Calculated properties

PET-OMat-S (machine-learned potential) run on LaGa2Si2 in P-3m1 finished: formation energy = -0.37 eV/atom
r2SCAN run on Ag4SiGeSe6 in No. 8 finished: formation energy = -0.25 eV/atom
r2SCAN run on ZnPtZr in No. 63 finished: formation energy = -0.92 eV/atom
PET-OMAD-S (machine-learned potential) run on V2Ta4C3 in No. 156 finished: formation energy = -0.58 eV/atom
HSE06 run on GaTiHfC in No. 164 (remark: doubtful: it includes the strain energy of another functional's geometry) finished: formation energy = -0.85 eV/atom
PBEsol run on ZnMgS2 in No. 166 finished: formation energy = -0.86 eV/atom
r2SCAN+SOC run on ZnPt5 in No. 65 (remark: doubtful: it includes the strain energy of another functional's geometry) finished: formation energy = -0.24 eV/atom
rSCAN run on Al4SbBi3 in No. 215 finished: formation energy = -0.08 eV/atom
PET-OMAD-S (machine-learned potential) run on Sn5S4Se in No. 139 finished: formation energy = -0.45 eV/atom
PBEsol run on WZnN2 in No. 186 finished: formation energy = -0.45 eV/atom
LDA run on ZnCdSi2Sb4 in No. 82 finished: formation energy = 0.07 eV/atom
r2SCAN run on V4Ta2C3N3 in No. 156 (remark: doubtful: two programs disagree under PBEsol) finished: formation energy = -0.83 eV/atom